formula & space group & method & atomic volume [A^3/atom] \\
\hline
tetragonal La$_{3}$AuZn$_{2}$ & P4/mmm & PBEsol & 25.3 \\
tetragonal ordered GaAs$_{0.8}$Sb$_{0.2}$ & I$\bar{4}$m2 & GFN1-xTB (tight binding) & 25.1 \\